rocksalt MgO, substitutional Sc on the Mg site, charge +1 / r²SCAN + T-matrix (remark: not checked against measurements; the defect's scattering is probably a little low; a charged defect's resonance can depend on the cell's size) / lowest resonance frequency of phonon scattering from scattering phase shifts, sharp and broad resonances alike: 11 THz
4H-SiC, substitutional I on the C site, 4H polytype, hexagonal (h) C site, charge +3 / PBEsol (partly with r²SCAN force constants) + T-matrix (remark: not checked against measurements; the defect's scattering is probably a little low; a charged defect's resonance can depend on the cell's size; from a small supercell, whose images affect the defect strongly) / lowest resonance frequency of phonon scattering from scattering phase shifts, sharp and broad resonances alike: 3.7 THz
corundum (Al<sub>2</sub>O<sub>3</sub>), substitutional Au on the Al site, charge +2 / HSE06 (partly with r²SCAN force constants) + T-matrix (remark: not checked against measurements; the defect's scattering is probably a little low; a charged defect's resonance can depend on the cell's size) / lowest resonance frequency of phonon scattering from scattering phase shifts, sharp and broad resonances alike: 4.6 THz
β-Si3N4 (P63/m), interstitial P, charge +2, 1 unpaired electron / r²SCAN + T-matrix (remark: not checked against measurements; the defect's scattering is probably a little low; a charged defect's resonance can depend on the cell's size; leaves out scattering by the defect's spin or reorientation; this method makes the pure crystal's conductivity far too high) / lowest resonance frequency of phonon scattering from scattering phase shifts, sharp and broad resonances alike: 4.1 THz
zincblende ZnSe, substitutional Be on the Zn site, neutral / r²SCAN + T-matrix (remark: not checked against measurements; a lower structure may have been missed; this charge state may not be the stable one) / lowest resonance frequency of phonon scattering from scattering phase shifts, sharp and broad resonances alike: 3.1 THz
ZnInGaO4 (R3m), Y on Zn's site, ordered model, charge +1 / r²SCAN + T-matrix (remark: not checked against measurements; the defect's scattering is probably a little low; a charged defect's resonance can depend on the cell's size; the real, disordered material conducts heat much less well) / lowest resonance frequency of phonon scattering from scattering phase shifts, sharp and broad resonances alike: 5.4 THz
zincblende InP (No. 216), substitutional K on the In site, charge -2, K relaxed off the site / HSE06 (partly with r²SCAN force constants) + T-matrix (remark: not checked against measurements; the defect's scattering is probably a little low; a charged defect's resonance can depend on the cell's size) / lowest resonance frequency of phonon scattering from scattering phase shifts, sharp and broad resonances alike: 1.5 THz
wurtzite ZnO (P63mc), Sb on Zn's site, charge +1 / r²SCAN + T-matrix (remark: not checked against measurements; the defect's scattering is probably a little low; a charged defect's resonance can depend on the cell's size) / lowest resonance frequency of phonon scattering from scattering phase shifts, sharp and broad resonances alike: 1.5 THz
diamond cubic Si (No. 227), substitutional Zn impurity, neutral, 2 unpaired electrons / r²SCAN + T-matrix (remark: not checked against measurements; leaves out scattering by the defect's spin or reorientation; rough, as its electronic state depends on the k-points; sensitive to a small gap between the defect's levels) / lowest resonance frequency of phonon scattering from scattering phase shifts, sharp and broad resonances alike: 2.9 THz
zincblende InAs (No. 216), substitutional F on the As site, neutral, F relaxed off the site, like an interstitial beside a vacancy / HSE06 (partly with r²SCAN force constants) + T-matrix (remark: not checked against measurements; rough, as a distortion around the defect is nearly unstable) / lowest resonance frequency of phonon scattering from scattering phase shifts, sharp and broad resonances alike: 1.2 THz
wurtzite AlN (P63mc), Ti on Al's site, charge +1 / HSE06 (partly with r²SCAN force constants) + T-matrix (remark: not checked against measurements; the defect's scattering is probably a little low; a charged defect's resonance can depend on the cell's size) / lowest resonance frequency of phonon scattering from scattering phase shifts, sharp and broad resonances alike: 6.5 THz
zinc-blende AlP (F-43m), H on P's site, charge +2, H relaxed off the site / PBEsol (partly with r²SCAN force constants) + T-matrix (remark: not checked against measurements; the defect's scattering is probably a little low; a charged defect's resonance can depend on the cell's size) / lowest resonance frequency of phonon scattering from scattering phase shifts, sharp and broad resonances alike: 6.3 THz
C (Fd-3m), interstitial O, neutral / PBEsol (partly with r²SCAN force constants) + T-matrix (remark: not checked against measurements; from a small supercell, whose images affect the defect strongly) / lowest resonance frequency of phonon scattering from scattering phase shifts, sharp and broad resonances alike: 4.1 THz
zinc-blende GeSi (F-43m), interstitial N, ordered model, charge +1 / r²SCAN + T-matrix (remark: not checked against measurements; rough, as its electronic state depends on the k-points; the real, disordered material conducts heat much less well) / lowest resonance frequency of phonon scattering from scattering phase shifts, sharp and broad resonances alike: 1.7 THz
alpha-Ge, Co in an interstitial position, charge +1, 2 unpaired electrons / HSE06 (partly with r²SCAN force constants) + T-matrix (remark: not checked against measurements; leaves out scattering by the defect's spin or reorientation) / lowest resonance frequency of phonon scattering from scattering phase shifts, sharp and broad resonances alike: 3.7 THz
BN (F-43m), Ta on B's site, charge +2 / HSE06 (partly with r²SCAN force constants) + T-matrix (remark: not checked against measurements; the defect's scattering is probably a little low; a charged defect's resonance can depend on the cell's size; from a small supercell, whose images affect the defect strongly) / lowest resonance frequency of phonon scattering from scattering phase shifts, sharp and broad resonances alike: 3.8 THz
alpha-Ga<sub>2</sub>O<sub>3</sub> (No. 167), substitutional Cl on the O site, charge +1 / PBEsol (partly with r²SCAN force constants) + T-matrix (remark: not checked against measurements; the defect's scattering is probably a little low; a charged defect's resonance can depend on the cell's size) / lowest resonance frequency of phonon scattering from scattering phase shifts, sharp and broad resonances alike: 3.3 THz
zincblende AlAs, Fe in an interstitial position, neutral, 2 unpaired electrons / r²SCAN + T-matrix (remark: not checked against measurements; leaves out scattering by the defect's spin or reorientation) / lowest resonance frequency of phonon scattering from scattering phase shifts, sharp and broad resonances alike: 4.4 THz